PBEsol on HSE06 geometries gives B on Si's site next to F on C's site in 4H-SiC in P63mc (4H polytype, charge +1, spin 1/2, on the hexagonal site of Si and the quasi-cubic site of C, about C1 symmetry, nucleus: Si with 4 C at 1.89 to 1.92 Å, 3.11 Å from the atom with the most spin) (remark: this charge is never the stable one; the isotropic part lacks core polarization) a ²⁹Si isotropic hyperfine coupling constant of -109 MHz and an anisotropic HF interaction constant b for ²⁹Si (defined by A∥ = a + 2b) of -0.89 MHz.